Simulation summary

orthorhombic FePd<sub>3</sub>Ni<sub>2</sub> (No. 65) | PBEsol+DMFT | largest lasting magnetic moment of any d shell in the paramagnetic regime: 2.926 Bohr magnetons | highest instantaneous on-site magnetic moment of the d electrons: 3.045 Bohr magnetons
triclinic C<sub>4</sub>I<sub>4</sub>S<sub>3</sub> (No. 2) | DFT-LDA (remark: doubtful: it includes the strain energy of another functional's geometry) | E<sub>f</sub>: 0.15 eV atom⁻¹
hexagonal ScTaCo<sub>4</sub>Ga<sub>2</sub> (No. 187) | DFT-LDA | electronic density of states near the Fermi level (within about 0.2 eV): 1.142 states/eV per atom | DOS spin polarization near E<sub>F</sub>: -11.03 % | maximum site-projected spin moment: 0.155 Bohr magnetons
cubic RuPdP (No. 216) | HSE (remark: without LO-TO splitting) | ω<sub>max</sub>(Γ): 328 cm⁻¹